Fe$_{3}$Pd$_{5}$ (space group P4/mmm, #123), -0.8% axial strain in the [100] direction by PET-OMat-S (machine-learned potential) => energy relative to the unstrained cell 1.899 meV/atom, uniaxial stress, positive in tension -2.960 GPa
3R graphite (carbon), +2.4% axial strain in the [1-100] direction by SCAN+rVV10 => energy relative to the unstrained cell 16.10 meV/atom, uniaxial stress, positive in tension 24.47 GPa
α-Zn3P2 (space group P42/nmc), -1% biaxial strain in the (001) plane by PET-OMAD-S+D3(BJ) (machine-learned potential) => energy relative to the unstrained cell 1.187 meV/atom, mean in-plane stress, positive in tension -1.119 GPa
In$_{2}$Ga$_{4}$Te$_{5}$Se (space group Cm, #8), +3% biaxial strain parallel to (010), zero out-of-plane strain by r²SCAN+D3(BJ) => energy relative to the unstrained cell 7.912 meV/atom, mean in-plane stress, positive in tension 1.331 GPa
Ba2Au3In4Ga (space group P-4m2), -1.5% biaxial strain in the (100) plane, other dimensions held by r2SCAN (remark: doubtful) => energy relative to the unstrained cell 5.690 meV/atom
TaNbB$_{3}$ (space group Amm2, #38), +0.5% axial strain in the [010] direction by MACE-MPA-0 (machine-learned potential) => energy relative to the unstrained cell 0.245 meV/atom, uniaxial stress, positive in tension 1.549 GPa
rutile magnesium difluoride (space group P4$_{2}$/mnm, #136), +3% (110) biaxial strain by r2SCAN => energy relative to the unstrained cell 14.76 meV/atom, mean in-plane stress, positive in tension 6.834 GPa
Ta$_{6}$FeAlGa (space group P-6, #174), +0.5% axial strain in the [0001] direction by PET-MAD-S 1.6 (machine-learned potential) => energy relative to the unstrained cell 0.078 meV/atom, uniaxial stress, positive in tension 0.445 GPa
ZrTi$_{3}$B$_{2}$ (space group P-1, #2), -0.75% (100) biaxial strain by PET-MAD-S 1.6 (machine-learned potential) => energy relative to the unstrained cell 1.493 meV/atom, mean in-plane stress, positive in tension -2.177 GPa
Nb$_{2}$Co$_{2}$SiGe (space group P-4m2, #115), +1.2% axial strain in the [001] direction by MS-PBEl => energy relative to the unstrained cell 1.839 meV/atom, uniaxial stress, positive in tension 3.427 GPa
tin(IV) oxide (space group I4/m, #87), shear strain of +1.12% between the [100] and [001] directions by rigid-ion Morse (force field) => energy relative to the unstrained cell 0.457 meV/atom, shear stress 0.869 GPa
Sn$_{3}$Br$_{4}$I$_{2}$ (space group P-3m1, #164), +2% (0001) biaxial strain by rev-vdW-DF2 => energy relative to the unstrained cell 2.301 meV/atom, mean in-plane stress, positive in tension 0.525 GPa